DFT results

crystal  system  method  remark  segregation energy ΔE_seg from a bulk Ru substitutional site (negative if bound) [eV]
hcp-Ru STGB (11-21)[1-100] with Mo solute  solute in place of a boundary-plane Ru atom, 1 per 0.84 nm²  r²SCAN  this method missed its lab check  -0.13